Calculated properties

TASK on r2SCAN geometries gives crystalline InAlP2 (P-4m2) with 6.8×10²⁰ cm⁻³ of Mg impurities at 6.25% In-site occupancy (ordered alloy, neutral dopants in a periodic supercell, undoped r2SCAN lattice parameters, without SOC) (remark: not checked against measurements) a Fermi level position below the valence band maximum of the undoped host at the same hole concentration with a jellium background of 0.218 eV.

harmonic transition-state theory on optB88-vdW//rev-vdW-DF2 predicts that the reaction Al(CH3)2Cl* → Al(CH3)Cl* + CH3* on Al-terminated RuAl(100) precovered with 1.9 tmm per nm² (1.07 nm² cell, tmm: trimethylenemethane) (remark: the same calculation in rev-vdW-DF2 missed its lab check on clean surfaces' barriers; the barrier may be too high, as the path starts above the reactants' lowest state; no saddle, and the path may rise further; may be too fast, as any rise to the separated fragments isn't counted) has a log10(kf/s⁻¹) at 200 °C of 1.6, a log10(kf/s⁻¹) at 300 °C of 3.5, a log10(kf/s⁻¹) at 400 °C of 4.7 and a log₁₀ of the reaction probability per gas-surface collision at 300 °C, without blocking by the layer of -0.2.